Calculated properties

Tl2ZrBr6 (110) [C2/m], 11.9 Å film | HSE12 (remark: doubtful: the cells may differ in a second way, such as a distortion that only some of them made, so their differences needn't come from the stated change) | calculated E_gap 4.12 eV
TiNbCN (110) [I41md], 4.6 Å film | HSE06 | calculated E_gap 0.00 eV
TaRh2Al, film with its surfaces parallel to the (110) planes, about 10 Å thick | HISS | calculated E_gap 0.00 eV
PbSnTe2 [Amm2], nanosheet, 3 layers | LDA | calculated E_gap 0.35 eV
PbCd3Se2TeS [Fmm2] | r2SCAN | calculated E_gap 1.19 eV
ordered InP0.2As0.8 [Imm2] | r2SCAN | calculated E_gap 0.24 eV
LuLi5 [C2/m] | HSE06 | calculated E_gap 0.00 eV
wurtzite indium mononitride [P63mc] | M05-2X | calculated E_gap 3.47 eV [experiment: band gap 0.7 eV (wurtzite, 298 K, approximate)]
Sc2ZrN3, (001) film, about 10 Å thick ({110} on the underlying cubic axes), with Al for the outermost Sc | HISS | calculated E_gap 0.00 eV
Ca3N2 (tricalcium dinitride) [C2/m], (100) surface, 4.9 Å film | r²SCAN+rVV10 | calculated E_gap 0.25 eV [experiment: bulk Ca3N2 (α, anti-bixbyite, Ia-3): band gap 1.55 eV]
TaVWMo [Cmmm] | TM | calculated E_gap 0.00 eV
MgAgCuIn [F-43m], (110) surface, 4.6 Å film | HSE06 | calculated E_gap 0.00 eV
La4YCu5 (110) [P4/mmm], 10.0 Å film | r²SCAN+SOC | calculated E_gap 0.00 eV
La7Bi3N2 [Cmmm] | HSE06 | calculated E_gap 0.00 eV
Co2Ge [P4/nmm], (001) surface, 11.7 Å film | HSE06 | calculated E_gap 0.00 eV [experiment: bulk Co2Ge (hexagonal, P63/mmc): band gap 0 eV (metallic, no gap)]
ordered Sn0.5Ge3.5C (100) [I-4m2], 7.4 Å film | HSE06 | calculated E_gap 0.00 eV
Nb5W2 (100) [I4/mmm], 8.0 Å film | HISS | calculated E_gap 0.00 eV
Co2Ga2Ge (10-10) [P-3m1], 3.4 Å film | HSE06 | calculated E_gap 0.00 eV
YZn2Ga2 (100) [I4/mmm], 8.1 Å film | r²SCAN+D3(BJ)-ATM | calculated E_gap 0.00 eV
Al6P5Sb [C2], (100) surface, 11.8 Å film | BEEF-vdW | calculated E_gap 1.06 eV
Au3Sn2Bi2 (110) [C2/m], 4.0 Å film | HISS | calculated E_gap 0.00 eV
Ta5Cu (110) [C2/m], 12.8 Å film | r²SCAN+SOC | calculated E_gap 0.00 eV
Th4CuAg3As4O4 [I-42m] | HSE06 | calculated E_gap 0.31 eV
Sc3Pd2 [P4/mmm], (101) surface, 12.8 Å film | r2SCAN | calculated E_gap 0.00 eV